Computed values

monoclinic ZnMgSi$_2$N$_4$ (space group #7) (under 20 GPa pressure) was studied in r2SCAN+rVV10, where its calculated lowest direct band-gap energy E$_{dir}$ equals 5.319 eV.